First-principles data

CaLa2CBi (space group P4/mmm) / r²SCAN+rVV10 / ε<sub>2</sub>^inter(0.5 eV) 18 / ε<sub>2</sub>^inter(0.75 eV) 10 / ε<sub>2</sub>^inter(1 eV) 11 / ε<sub>2</sub>^inter(1.25 eV) 12 / ε<sub>2</sub>^inter(1.5 eV) 8.6 / ε<sub>2</sub>^inter(2 eV) 7.2
Hf<sub>4</sub>ON (space group I4<sub>1</sub>md, tetragonal) / r2SCAN meta-GGA / DOS at E<sub>F</sub> 0.38 per eV per atom
PdCoO<sub>3</sub> (space group R-3, rhombohedral) / r²SCAN+U / Pugh's ratio B/G 2.75 / longitudinal sound velocity 6.47 km/s / speed of sound (transverse waves) 3.21 km/s / average speed of sound 3.60 km/s / θ<sub>Debye</sub> 489 K / minimum lattice thermal conductivity κ<sub>min</sub> 1.5 W m⁻¹ K⁻¹
Pb<sub>2</sub>AsF<sub>10</sub>H (space group P-1, triclinic) / r²SCAN+rVV10 / main component V<sub>zz</sub> of the EFG tensor at H 0.87 ×10²¹ V/m² / η of the EFG at H 0.23 / H quadrupolar coupling constant C<sub>Q</sub> (absolute value) 0.060 MHz / highest H NQR frequency 0.049 MHz
BiAuMg<sub>3</sub> (space group P2<sub>1</sub>/m, monoclinic) / r2SCAN meta-GGA / volume 23 Å³ per atom
CaBa<sub>4</sub>Cl<sub>10</sub> (space group R-3m, rhombohedral) / r²SCAN+rVV10 / volume 31 Å³ per atom
Pt<sub>5</sub>CoV<sub>4</sub> (space group Pmmm, orthorhombic) / r2SCAN meta-GGA / ΔH<sub>f</sub> -0.5 eV per atom
GaMn<sub>3</sub>Nb<sub>2</sub> (space group C2, monoclinic) / r2SCAN meta-GGA / average Bader volume of Nb 16.6 Å3 / average Bader volume of Mn 13.6 Å3 / average Bader volume of Ga 15.4 Å3
VZr<sub>3</sub>Se<sub>8</sub> (space group C2/m, monoclinic) / r²SCAN+rVV10 / shortest V–Se distance 2.57 Å / shortest Zr–Se distance 2.68 Å
La3Au4Al2 (space group C2/m) / r2SCAN meta-GGA / average La Bader charge 1.56 e / average Au Bader charge -1.79 e / average Al Bader charge 1.25 e
Zn<sub>3</sub>AuLa<sub>2</sub> (space group Fmmm, orthorhombic) / r2SCAN meta-GGA / average La Bader charge 1.44 e / average Au Bader charge -1.37 e / average Zn Bader charge -0.50 e
GaFeCa<sub>2</sub>O<sub>5</sub> (space group Pnma, orthorhombic) / r²SCAN+U / 44 component of the elastic stiffness tensor in Voigt notation 72.6 GPa / 55 component of the elastic stiffness tensor in Voigt notation 59.5 GPa / 66 component of the elastic stiffness tensor in Voigt notation 67.8 GPa